First-principles data

At the PBE0-D3(BJ)/SMD//B3LYP-D4 level, the aqueous oxidation of the Si-Ge bond of Si(GeH3)(OH)2-GeH3 (a cluster model of SiGe) by H2SO5 (3 further explicit waters, etchant at 1 mol/L, its parts already together, one-step oxidation) (remark: this method missed its lab check; a structure keeps a stray imaginary mode) shows a Gibbs energy of the transition state relative to the separated reactants (Si-O forms, Ge-O forms, Si-Ge breaks, O-O breaks and 2 H transfers, 25 °C) of 78.8 kJ/mol.